Calculated properties

NbCo2NiSi5 (space group P3m1), +1.5% uniaxial strain along [1-100]
functional: DFT (r2SCAN)
V/N: 13.5 Å3/atom

Cu6AlSn (space group P-6m2)
functional: DFT (r2SCAN)
heat of formation: -0.06 eV per atom